Compound & Functional & Remark & Common logarithm of the unimolecular rate coefficient in the high-pressure limit (s⁻¹), 200 °C & Common logarithm of the unimolecular rate coefficient in the high-pressure limit (s⁻¹), 300 °C & Common logarithm of the unimolecular rate coefficient in the high-pressure limit (s⁻¹), 400 °C \\
\hline
gas-phase reaction V(OiPr)4 → V(OH)(OiPr)3 + propene & transition-state theory on r2SCAN-D4//PBE0-D3(BJ) & not checked against measurements & -10.7 & -6.4 & -3.3 \\
gas-phase reaction SnMe3(iBu) → SnHMe3 + Me2C=CH2 & transition-state theory on PBE0-D3(BJ) & not checked against measurements & -19.1 & -13.5 & -9.5 \\
gas-phase reaction SiEtCl3 → SiHCl3 + C2H4 & transition-state theory on PBE0-D3(BJ) & not checked against measurements & -25.5 & -18.8 & -14.1 \\
gas-phase reaction V(NtBu)(OiPr)3 → V(NtBu)(OH)(OiPr)2 + propene & transition-state theory on r2SCAN-D4//PBE0-D3(BJ) & not checked against measurements & -11.6 & -7.1 & -3.9 \\
gas-phase reaction WO(OtBu)4 → WO(OH)(OtBu)3 + Me2C=CH2 & transition-state theory on r2SCAN-D4//ωB97M-V & not checked against measurements & -5.0 & -1.6 & 0.8 \\
gas-phase reaction Al(OiPr)3 → Al(OH)(OiPr)2 + propene & transition-state theory on r2SCAN-D4//PBE0-D3(BJ) & not checked against measurements & -12.2 & -7.5 & -4.2 \\
the gas-phase reaction Zn(OEt)2 → ZnH(OEt) + MeCHO & transition-state theory on ωB97M-V//PBE0-D3(BJ) & not checked against measurements & -3.1 & -0.2 & 1.8 \\
gas-phase reaction ZnCl(NEt2) → ZnHCl + EtN=CHMe & transition-state theory on ωB97M(2)//PBE0-D3(BJ) & not checked against measurements & -6.6 & -3.1 & -0.5 \\
gas-phase reaction InH2(NMe2) → InH + HNMe2 & transition-state theory on ωB97M-V//PBE0-D3(BJ) & not checked against measurements & -9.5 & -5.4 & -2.5 \\
the gas-phase reaction InH2(OSiMe3) → InH + SiMe3(OH) & transition-state theory on ωB97M-V//PBE0-D3(BJ) & not checked against measurements & -7.8 & -4.0 & -1.4 \\
gas-phase reaction In(NHtBu)3 → In(NH2)(NHtBu)2 + Me2C=CH2 & transition-state theory on CCSD(T)//PBE0-D3(BJ) & not checked against measurements & -16.3 & -11.2 & -7.6 \\
gas-phase reaction InEt → InH + C2H4 & transition-state theory on ωB97M-V//PBE0-D3(BJ) & not checked against measurements & 0.9 & 3.0 & 4.5 \\
the gas-phase reaction Zr(OMe)4 → ZrH(OMe)3 + HCHO & transition-state theory on CCSD(T)//PBE0-D3(BJ) & not checked against measurements; the saddle lies below the separated products & -11.5 & -6.9 & -3.7 \\
gas-phase reaction La(NEtMe)3 → LaH(NEtMe)2 + MeN=CHMe & transition-state theory on CCSD(T)//PBE0-D3(BJ) & not checked against measurements; the saddle lies below the separated products & 0.9 & 4.3 & 6.1 \\
gas-phase reaction AlCl2(OMe) → AlHCl2 + HCHO & transition-state theory on PBE0-D3(BJ) & not checked against measurements; the saddle lies below the separated products & -7.2 & -3.7 & -1.1 \\
gas-phase reaction BiH2(NEtMe) → BiH2(NHMe) + C2H4 & transition-state theory on ωB97M(2)//PBE0-D3(BJ) & not checked against measurements & -14.9 & -10.0 & -6.5 \\
the gas-phase reaction SnMe3(OiPr) → SnMe3(OH) + propene & transition-state theory on ωB97M-V//PBE0-D3(BJ) & not checked against measurements & -14.7 & -9.7 & -6.2 \\
the gas-phase reaction GaCl2(NEt2) → GaCl2(NHEt) + C2H4 & transition-state theory on r2SCAN-D4//PBE0-D3(BJ) & not checked against measurements & -17.0 & -11.6 & -7.8 \\
gas-phase reaction ZnMe(NEt2) → ZnHMe + EtN=CHMe & transition-state theory on PBE0-D3(BJ) & not checked against measurements & -5.3 & -2.0 & 0.4 \\
gas-phase reaction Zr(iPr)4 → ZrH(iPr)3 + propene & transition-state theory on ωB97M-V & not checked against measurements; the saddle lies below the separated products & 0.4 & 2.5 & 4.0 \\
gas-phase reaction SiF3(NEtMe) → SiF3(NHMe) + C2H4 & transition-state theory on PBE0-D3(BJ) & not checked against measurements & -20.3 & -14.3 & -10.2 \\
gas-phase reaction AlMe2(NEtMe) → AlHMe2 + MeN=CHMe & transition-state theory on CCSD(T)//PBE0-D3(BJ) & not checked against measurements; the saddle lies below the separated products & -4.1 & -1.0 & 1.1 \\
the gas-phase reaction GaMe2(O2CH) → GaHMe2 + CO2 & transition-state theory on CCSD(T)//PBE0-D3(BJ) & not checked against measurements & -4.0 & -0.9 & 1.3 \\
gas-phase reaction Si(OEt)4 → Si(OH)(OEt)3 + C2H4 & transition-state theory on CCSD(T)//PBE0-D3(BJ) & not checked against measurements & -15.4 & -10.2 & -6.5 \\